Calculated properties

Zr2SiGeO8 (space group I-4m2), -1% biaxial strain in the (110) plane by GGA-PBEsol -> V/N 11 A^3/atom
Ca2TaO3 (space group C2/m) by MACE-MPA-0 (machine-learned potential) -> V/N 13 A^3/atom
Pb3GeSi6 (space group R3m) by PET-OMat-S (machine-learned potential) -> V/N 27 A^3/atom
Au2SnInSb (space group P3m1) by HSE (remark: doubtful: it relaxed to a cell whose proportions differ from the given one's by over 8%) -> V/N 25 A^3/atom